Simulation summary

With RPBE//rev-vdW-DF2, we obtain for the loss of one H atom from adsorbed AlH$_{2}$I to the Al/Co-terminated CoAl(110) surface, leaving AlHI* and H* (remark: this method puts whole depositions too far uphill) a reaction energy (each species adsorbed separately) of -0.21 eV.
Calculations on SiH2I2 adsorbed on bare InP(110) (coverage 0.68 per nm², intact) with r²SCAN+rVV10 (remark: at best metastable, as a reacted form is lower in r2SCAN+rVV10) yield a net Bader charge on the adsorbate of 0.09 e and a vacuum level shift on adsorption of -0.63 eV.
Calculations on CH$_{3}$CH$_{2}$I(ads) on Pt(111) with optB88-vdW//rev-vdW-DF2 (remark: the same calculation in rev-vdW-DF2 missed its lab check) yield an adsorption energy (negative if bound) of -1.19 eV and a formation energy (against CH4(g), HI(g) and H2(g)) of 0.01 eV.
With RPBE//r²SCAN+rVV10, we obtain for the reaction RuCp2 → Ru(C5H5)* + C5H5* (dissociative adsorption) on Ir(111), with a quarter layer of O in fcc hollows (2×2) (1.02 nm² supercell) (remark: not checked against measurements) an adsorption energy before reaction (negative if bound) of 1.31 eV, a reaction energy (from the separated reactants to the product) of 1.46 eV and a reaction energy (from the separated reactants to the product, at the best site found) of 0.26 eV.